Task: estimate the DFT (PBEsol) result for Mn2Rh5Cu (I4/mmm) (at 8 GPa) (remark: not the ground state).
Answer: change in volume -3.235 %

Task: estimate the HSE06+D3 result for CO2 (Pbcn) (at 3 GPa) (remark: doubtful: two programs disagree under rVV10).
Answer: change in volume -20.43 %

Q: What does DFT (r2SCAN) give for Y₅LiIn₄ (#123) (at 4 GPa)?
A: The change in volume is -6.207 %.

Q: What does DFT (r2SCAN) give for Y₂BiO₂ (#139) (at 5 GPa)?
A: The change in volume is -5.757 %.

Task: estimate the hybrid DFT (HSE06) result for NiZnC₄N₄ (#132) (at 6 GPa).
Answer: change in volume -16.79 %

Q: What does DFT (r2SCAN) give for Sn8GePb7 (P-4) (at 1 GPa)?
A: The change in volume is -2.578 %.

Q: What does hybrid DFT (HSE06) give for SrO₂ (strontium dioxide) (#139) (at 12 GPa)?
A: The change in volume is -10.63 %.

Task: estimate the DFT (r2SCAN) result for La2Ni2O5 (C2/c) (at 4 GPa).
Answer: change in volume -2.782 %

Q: What does DFT (r2SCAN) give for TaVPd (P4mm) (at 4.5 GPa)?
A: The change in volume is -2.103 %.

Q: What does DFT (r2SCAN) give for Mg₃PN₃ (#194) (at 1.5 GPa)?
A: The change in volume is -1.371 %.

Task: estimate the HSE06+D3 result for Mg₂Al₂Se₅ (#164) (at 1 GPa).
Answer: change in volume -2.701 %

Q: What does DFT (r2SCAN) give for VTi₂Si₃C₆ (#156) (at 4 GPa)?
A: The change in volume is -1.937 %.